Simulation summary

rev-vdW-DF2 gives HgSnS2 in P-6m2 a ΔH<sub>f</sub> of -0.15 eV per atom.
MACE-MPA-0+D3(BJ) (machine-learned potential) predicts that the sodium lithium niobium selenide NaLiNb<sub>2</sub>Se<sub>6</sub> in R3 has a ΔH<sub>f</sub> of -0.73 eV per atom.
revPBE gives cubic lead titanium oxide (started as Pm-3m) a ΔH<sub>f</sub> of -2.10 eV per atom. As measured, PbTiO3 (distorted CaTiO3 type, P4mm) has a formation enthalpy of -286.5 kcal/mol (298 K).
DFT (PBEsol) gives the Ni-Au compound Ni<sub>3</sub>Au in Fm-3m a ΔH<sub>f</sub> of 0.15 eV per atom.
DFT (PBE) gives SnSi<sub>2</sub>Ge<sub>3</sub> in Cc a ΔH<sub>f</sub> of 0.05 eV per atom.
DFT-LDA predicts that the hafnium zirconium tin sulfide HfZr<sub>2</sub>SnS<sub>8</sub> in I-4 (remark: doubtful: it includes the strain energy of another functional's geometry) has a ΔH<sub>f</sub> of -1.38 eV per atom.
PET-OMat-S (machine-learned potential) predicts that Zn4S2SeTe in P3m1 has a ΔH<sub>f</sub> of -0.65 eV per atom.
PET-MAD-S 1.6 (machine-learned potential) predicts that the scandium indium nitride ScInN<sub>2</sub> in P-1 has a ΔH<sub>f</sub> of -1.06 eV per atom.
WC gives trigonal trimagnesium diantimonide a ΔH<sub>f</sub> of -0.40 eV per atom. As measured, it has a formation enthalpy of -68 kcal/mol.
DFT-LDA predicts that Ta<sub>2</sub>PVO<sub>10</sub> in Pm has a ΔH<sub>f</sub> of -2.69 eV per atom.
DFT (PBEsol) predicts that Cs2MnS2 in Ibam has a ΔH<sub>f</sub> of -0.96 eV per atom.
DFT (PBE) predicts that the Ir-Al compound Ir<sub>3</sub>Al in P-3m1 has a ΔH<sub>f</sub> of -0.31 eV per atom.
DFT (PBE) predicts that Ge3S2Se in I4/mmm has a ΔH<sub>f</sub> of -0.20 eV per atom.
DFT (PBEsol) predicts that Cs2Tl2Br3Cl3 in Fmm2 has a ΔH<sub>f</sub> of -1.30 eV per atom.
DFT (PBE) gives Rb2PbO3 in Cmcm a ΔH<sub>f</sub> of -1.26 eV per atom.
PET-OMat-S (machine-learned potential) predicts that the Pd-Ag-Ru compound Pd<sub>2</sub>AgRu in Fm-3m has a ΔH<sub>f</sub> of 0.34 eV per atom.
PET-OMat-S (machine-learned potential) predicts that the Al-Ta-Co compound Al<sub>2</sub>TaCo<sub>3</sub> in Cm has a ΔH<sub>f</sub> of -0.24 eV per atom.
rev-vdW-DF2 gives Zn2GeS3 in P3m1 a ΔH<sub>f</sub> of -0.60 eV per atom.
DFT-LDA gives lanthanum tetraboride in P4/mbm a ΔH<sub>f</sub> of -0.59 eV per atom.
PW91 predicts that SiIn in Fm-3m (remark: doubtful: it includes the strain energy of another functional's geometry) has a ΔH<sub>f</sub> of 0.43 eV per atom.
MACE-MPA-0 (machine-learned potential) gives the terbium indium arsenide TbInAs in P-6m2 a ΔH<sub>f</sub> of -0.48 eV per atom.
DFT (PBEsol) predicts that AsGa2AlP4 in P-4m2 has a ΔH<sub>f</sub> of -0.15 eV per atom.
SCAN predicts that the titanium vanadium silicide TiVSi<sub>2</sub> in Pmmm has a ΔH<sub>f</sub> of -0.41 eV per atom.
r2SCAN meta-GGA gives LuScSi2O7 in C2/c (C2 order with 33% unlike pairs) a ΔH<sub>f</sub> of -3.49 eV per atom.